Calculated properties

Calculations on a V<sub>O</sub> center in HfSiO<sub>4</sub> (space group I4<sub>1</sub>/amd) (μ<sub>tot</sub>(q = -1) = 1 μB, μ<sub>tot</sub>(q = -2) = 0 μB) with HISS (remark: one charge is never the lowest (negative U); the spin is unsure) yield a configuration-coordinate difference ΔQ between the q = -1 and q = -2 equilibrium geometries of 3.42 amu^½ Å and a peak atomic displacement for the -1/-2 charge-state pair of 0.23 Å.
With HSE06, we obtain for a Ga<sub>As</sub> center in CuAu-I ordered In<sub>0.5</sub>Ga<sub>0.5</sub>As (space group P-4m2) (μ<sub>tot</sub>(q = 0) = 0 μB, μ<sub>tot</sub>(q = -1) = 1 μB) a configuration-coordinate difference ΔQ between the q = 0 and q = -1 equilibrium geometries of 4.66 amu^½ Å and a peak atomic displacement for the 0/-1 charge-state pair of 0.18 Å.
With DD-r²SCAN, we obtain for a C<sub>i</sub> center in wurtzite AlN (space group P6<sub>3</sub>mc) (spin state with total moment 1 μB for defect charge -1 and 0 μB for defect charge -2, metastable form of the defect at charge -1) a configuration-coordinate difference ΔQ between the q = -1 and q = -2 equilibrium geometries of 1.29 amu^½ Å and a peak atomic displacement for the -1/-2 charge-state pair of 0.12 Å.
Calculations on an Os<sub>Al</sub> center in α-Al<sub>2</sub>O<sub>3</sub> (space group R-3c) (μ<sub>tot</sub>(q = 0) = 1 μB, μ<sub>tot</sub>(q = -1) = 0 μB) with HISS yield a configuration-coordinate difference ΔQ between the q = 0 and q = -1 equilibrium geometries of 1.20 amu^½ Å and a peak atomic displacement for the 0/-1 charge-state pair of 0.08 Å.